Crystal & Symmetry & System & Theory & Remark & Result \\
\hline
am-InGaZnO$_{4}$ & - & Zn atom (bonded to 5 O; 3.16 Å from the defect) at interstitial H (charge -1; as H on metal; nearest metals Zn at 1.7 Å, Ga at 1.8 Å, Zn at 2.7 Å, Ga at 2.9 Å and Zn at 3.0 Å) & DFT (r2SCAN) & not checked against measurements; a learned potential made the glass; usually not the lowest form at this charge; without the cell's charged background, about 0.2 eV higher per unit of positive charge; with the core hole its sign may differ & initial-state Zn 1s binding-energy shift (relative to its element's mean in the defect-free film) -0.22 eV; initial-state Zn 1s binding-energy shift (relative to the same atom without the defect) 0.01 eV \\
quartz (SiO$_{2}$) & No. 154 & Zr–B complex (Zr$_{Si}$–B$_{Si}$), charge -1, atom: B with 4 O at 1.46 to 1.49 Å, part of the defect & r²SCAN ΔSCF & such values missed their lab check, which had only other elements & core-level B 1s binding-energy shift (relative to B on Si's site at charge -1) -0.37 eV; initial-state part of the B 1s shift (relative to B on Si's site at charge -1) -0.19 eV; final-state (screening) part of the B 1s shift (relative to B on Si's site at charge -1) -0.18 eV \\